[DFT-r2SCAN] intermetallic Ti₂CrRh [P4/mmm, #123]: nearest neighbours (Ti–Cr) = 2.63 Å, nearest neighbours (Ti–Rh) = 2.68 Å
[DFT-r2SCAN] Cs₂Sn(PO₄)₂ [P3̄, #147]: nearest neighbours (P–O) = 1.52 Å, nearest neighbours (Sn–O) = 2.04 Å, nearest neighbours (Cs–O) = 2.99 Å
[DFT-r2SCAN] La₄Pd₂O (lanthanum palladium oxide) [I4/mmm, #139]: nearest neighbours (La–O) = 2.49 Å, nearest neighbours (La–Pd) = 2.74 Å
[DFT-r2SCAN] Hf₃NiGe₃ (hafnium nickel germanide) [C2/m, #12]: nearest neighbours (Ni–Ge) = 2.30 Å, nearest neighbours (Ge–Ge) = 2.58 Å, nearest neighbours (Hf–Ge) = 2.67 Å
[r²SCAN+rVV10] P₄O₆S₄ [I4̄c2, #120]: nearest neighbours (P–O) = 1.62 Å, nearest neighbours (P–S) = 1.87 Å
[DFT-r2SCAN] intermetallic Mn₂Pd₂PtCu₂ [C2/m, #12]: nearest neighbours (Cu–Cu) = 2.54 Å, nearest neighbours (Pd–Cu) = 2.60 Å, nearest neighbours (Mn–Cu) = 2.64 Å, nearest neighbours (Mn–Pt) = 2.68 Å
[DFT-r2SCAN] intermetallic MnRh₃Al₂ [P3̄m1, #164]: nearest neighbours (Rh–Al) = 2.57 Å, nearest neighbours (Mn–Rh) = 2.60 Å
[r²SCAN+rVV10] C₆H₅F₃N₂OS [Pnma, #62]: nearest neighbours (H–N) = 1.03 Å, nearest neighbours (C–H) = 1.08 Å, nearest neighbours (C–O) = 1.23 Å, nearest neighbours (C–F) = 1.33 Å, nearest neighbours (C–C) = 1.35 Å, nearest neighbours (C–N) = 1.36 Å
[DFT-r2SCAN] Ca2LaNi6Zn9 [P6/mmm]: nearest neighbours (Ni–Zn) = 2.46 Å, nearest neighbours (La–Ni) = 2.77 Å, nearest neighbours (Ca–Zn) = 3.12 Å
[r²SCAN+U] SrCuZnF6 [C2]: nearest neighbours (Cu–F) = 1.90 Å, nearest neighbours (Zn–F) = 2.00 Å, nearest neighbours (Sr–F) = 2.43 Å
[DFT-r2SCAN] LaFe9Al2 [P4/mbm]: nearest neighbours (Fe–Fe) = 2.43 Å, nearest neighbours (Fe–Al) = 2.73 Å, nearest neighbours (La–Fe) = 3.10 Å
[DFT-r2SCAN] intermetallic BaSr₆Ca₆ [P6/mmm, #191]: nearest neighbours (Ca–Ca) = 3.83 Å, nearest neighbours (Sr–Ca) = 3.97 Å, nearest neighbours (Sr–Sr) = 4.09 Å, nearest neighbours (Ba–Sr) = 4.42 Å
[DFT-r2SCAN] RaSrPdO₂F₂ [I4mm, #107]: nearest neighbours (Pd–O) = 2.06 Å, nearest neighbours (Sr–F) = 2.51 Å, nearest neighbours (Ra–F) = 2.69 Å
[DFT-r2SCAN] Zr4RuIr3 [I4/mmm]: nearest neighbours (Zr–Ir) = 2.74 Å, nearest neighbours (Zr–Ru) = 2.85 Å
[DFT-r2SCAN] intermetallic Co₃Ni₂Pt₄ [C2/m, #12]: nearest neighbours (Co–Ni) = 2.54 Å, nearest neighbours (Co–Pt) = 2.55 Å
[r²SCAN+rVV10] C₁₁H₁₀CuN₄O₅ [P1̄, #2]: nearest neighbours (O–H) = 0.98 Å, nearest neighbours (N–H) = 1.02 Å, nearest neighbours (C–H) = 1.08 Å, nearest neighbours (C–O) = 1.23 Å, nearest neighbours (C–N) = 1.33 Å, nearest neighbours (Cu–N) = 1.91 Å